* HfO₂ (Pca2₁), Y–Y defect pair (Y_{Hf}–Y_{Hf}), charge -1, spin 1/2, about C1 symmetry, nucleus: Y with 8 O at 2.15 to 3.02 Å, part of the defect, 2.38 Å from the atom with the most spin: r2SCAN on HSE06 geometries (remark: this charge is never the stable one; the electron may be partly the host's own) integrated spin magnetization in the atom's Voronoi volume -0.003 electrons